First-principles data

Task: estimate the HSE06 ΔSCF on r2SCAN+rVV10 geometries result for a surface Mg atom (bonded to 5 O, and to N of the adsorbate; 0.2 Å above the adsorbate-free surface's top heavy atom; one of 3 alike) beside intact adsorbed ZrCp(NMe2)3 on bare (100) face of MgO (coverage = 0.71/nm2) (remark: its lab check passed, but had no case like this; its calibration, in a metal, may not carry over; a bond of the surface opens).
Answer: core-level Mg 2p3/2 binding energy (from the vacuum level of the adsorbate-free surface, calibrated to one measured line) 53.67 eV